Q: What does RPBE on r²SCAN geometries give for Pt on Si's site in TiSi2 (Cmcm) (the lowest of the inequivalent sites, rich limits set by the pure elements or spontaneous vacancies, ignoring other compounds) (remark: not checked against measurements)?
A: The Pt impurity formation energy in the Ti-rich limit, referenced to bulk Pt is -1.67 eV and the Pt impurity formation energy in the Si-rich limit, referenced to bulk Pt is -0.98 eV.

Q: What does r²SCAN+rVV10 on r²SCAN geometries give for an extra Al atom in amorphous sp²-bonded BN (total charge +3, E_F halfway between the band edges, sample mean over cells with the metal at each cell's lowest-energy site) (remark: not checked against measurements; the glass is a bond-switching model; the glass settled further in some cells; charge or spin leaves the guest in some cells; an electronic state is unsure)?
A: The formation energy in the Al-rich limit (bulk Al reference) is 1.44 eV and the solution energy relative to a free Al atom is -2.29 eV.

Q: What does RPBE on r²SCAN geometries give for the Na_i defect in NbC (#225) (remark: not checked against measurements; the ideal crystal is unstable in this method; it pushes an atom of C off its site)?
A: The Na defect formation energy (reference: elemental bulk Na) is 9.13 eV.

Task: estimate the PBEsol on r²SCAN geometries result for the Ni_C defect in HfC (#225) (chemical potentials bounded by the elemental phases or spontaneous vacancy formation, competing compounds not considered) (remark: not checked against measurements).
Answer: Ni impurity formation energy in the Hf-rich limit, referenced to bulk Ni 2.11 eV and Ni impurity formation energy in the C-rich limit, referenced to bulk Ni 3.32 eV

Q: What does PBEsol on r²SCAN geometries give for the Pt_Mo defect in Mo2N (#141) (remark: not checked against measurements; the host's order may not be its lowest; the perfect host can distort, which makes this less sure; may not be converged with the cell's size)?
A: The solution energy of Pt relative to bulk Pt and bulk Mo is 1.31 eV.

Task: estimate the optB86b-vdW on r²SCAN geometries result for the Sb_Si defect in Pd2Si (#189) (most favorable crystallographically distinct site, rich conditions limited only by the pure elements or spontaneous vacancies, no other intermetallics or compounds included) (remark: not checked against measurements).
Answer: Sb impurity formation energy in the Pd-rich limit, referenced to bulk Sb -1.20 eV and Sb impurity formation energy in the Si-rich limit, referenced to bulk Sb 0.82 eV

Task: estimate the PBEsol on rescaled r²SCAN geometries result for interstitial O in Nb4N3 (I4/mmm) (most stable site, O taken from O2 gas) (remark: not checked against measurements; the lowest interstitial has a host atom off its site, which may take a high barrier to reach; in the undisturbed crystal it would dissolve less, bind to vacancies more strongly and perhaps move faster).
Answer: solution energy E_sol excluding zero-point energy -2.67 eV and impurity solution energy after r2SCAN zero-point correction -2.65 eV

Q: What does r2SCAN give for the La_Si defect in CoSi2 (#225) (remark: not checked against measurements)?
A: The solution energy of La relative to bulk La and bulk Si is 3.45 eV.

Task: estimate the r2SCAN result for the Sn_i defect in MoP (#187) (remark: not checked against measurements; it pushes an atom of P off its site).
Answer: Sn defect formation energy (reference: elemental bulk Sn) 7.63 eV

Task: estimate the DD-PBE0 on r²SCAN geometries result for an excess Rh atom in non-crystalline GeS2 (total charge +2, E_F halfway between the band edges, sample mean over cells with the metal at each cell's lowest-energy site) (remark: not checked against measurements; a learned potential made the glass; the guest binds to a flaw of the glass in some cells; an electronic state is unsure; charge or spin leaves the guest in some cells; the glass settled further in some cells).
Answer: solution energy relative to a free Rh atom -2.99 eV

Task: estimate the r2SCAN result for Cl trapped at a vacancy of Ir in IrO2 (P42/mnm) (Cl next to 4 O, including the vacancy's formation, Cl taken from Cl2 gas, removed Ir referred to the pure element) (remark: not checked against measurements).
Answer: solution energy E_sol excluding zero-point energy 6.13 eV and ZPE-corrected solution energy 6.16 eV

Q: What does PBEsol on r²SCAN geometries give for nitrogen-site gold in VN (vanadium nitride) (P-6m2, No. 187) (remark: not checked against measurements)?
A: The dissolution energy of Au with bulk Au and N2 as reference states is 11.88 eV.